When a near-interface O vacancy with added NH, for a-SiO2 on a-InGaZnO4 (2.2 Å into the a-InGaZnO4 from interface 1) is calculated with r2SCAN meta-GGA (remark: one site in one model; a metastable level in HSE06; the glass itself may hold the carrier; the passivant doesn't stay bonded at the defect; the defect moves or rebonds away from this site; includes a wider rearrangement of the stack; an unsure charge correction; the same calculation in HSE06 missed its lab check), the ε(+5/+4) − E_VBM, a-InGaZnO4 is 0.79 eV and the ε(+4/+3) − E_VBM, a-InGaZnO4 is 1.24 eV.

We ran HSE06 hybrid DFT on N_O + F near the interface of amorphous Al2O3 on amorphous InGaZnO4 (0.2 Å into the a-InGaZnO4 from interface 1) (remark: one site in one model; one charge is only metastable; the glass itself may hold the carrier; includes a wider rearrangement of the stack; its depth differs with its charge; this method missed its lab check) and found that its ε(+4/+3) − E_VBM, a-InGaZnO4 is 2.88 eV and its ε(+3/+2) − E_VBM, a-InGaZnO4 is 2.83 eV.